* Na3Ni2SbO6 (C2/m): r2SCAN+U formation energy -1.73 eV/atom
* CaTc₂Ge₂ (C2/m, #12), NM calculation: r²SCAN formation energy -0.35 eV/atom
* Re₂Si₃ (I4/mmm, #139): vdW-DF-cx formation energy -0.35 eV/atom
* RaBr₂ (Fm3̄m, #225): r²SCAN formation energy -2.50 eV/atom
* CsRb₄GeAs₃ (Pnma, #62): HSE06 formation energy -0.45 eV/atom
* Na₃LiFeH₆ (R3̄c, #167): r2SCAN+rVV10 formation energy -0.31 eV/atom
* LiBO₂ (P2₁/c, #14): r²SCAN formation energy -2.55 eV/atom; vs measured: formation enthalpy -1032.2 kJ/mol (298.15 K)
* Mg4Te3Se (P-4m2): r2SCAN+rVV10 formation energy -1.12 eV/atom
* AlSi₂P (R3m, #160): HSE06 formation energy -0.29 eV/atom
* CsMgBr3 (Pm-3m): r²SCAN formation energy -1.86 eV/atom
* L12 Cu₃Ag: r²SCAN formation energy 0.10 eV/atom
* Li₃Ag₃PbBr₈ (R3m, #160): r2SCAN+rVV10 formation energy -1.04 eV/atom